When Ge3P4 in P-43m is calculated with PET-OMat-S (machine-learned potential), the shear modulus (Hill average) is 39.77 GPa, the Young's modulus (Hill average) is 94.48 GPa, the elastic constant C11 is 86.11 GPa, the elastic constant C12 is 32.59 GPa, the elastic constant C44 is 51.88 GPa and the Poisson's ratio (Hill average) is 0.188.